Computed values

Formula & Symmetry & Case & measured & Functional & Calculated band gap E_g [eV] \\
\hline
TiNi₅Cu₂ & I4/mmm & +1.6% biaxial strain in the (001) plane & - & WC & 0.0 \\
Ta₂CrRu & P4/mmm & - & - & WC & 0.0 \\
tribromofluoromethane & Pnma & - & - & HSE06+D3(BJ) & 4.8 \\
trirutile MgBi₂O₆ & - & - & optical gap 1.61 eV (diffuse reflectance) & r²SCANh & 0.8 \\
Mg4La4Zn3CdIn4 & P-43m & - & - & HSE06 & 0.0 \\
CsIBr & Cm & Cm order with 25% unlike pairs & - & r2SCAN & 1.9 \\
Ga4AlAsP4 & Imm2 & - & - & HSE06 & 2.2 \\
OsHBr₂Cl₄ & C2/m & -3% biaxial strain in the (100) plane, other dimensions held & - & HSE06+D3 & 1.8 \\
MgZnS₂ & P-4m2 & -0.75% biaxial strain in the (001) plane & - & HSE06 & 3.8 \\
YLuCl₂Br₄ & C2 & +0.75% biaxial strain in the (001) plane & - & r²SCANh & 5.4 \\
BCl3 & P63/m & at 8 GPa & - & HSE06+D3 & 5.3 \\
LiLaTi₂O₆ & R3 & - & - & HSE06 & 4.3 \\